- Nb2AsP3 [Cm]: DFT-PBE bulk modulus 145 GPa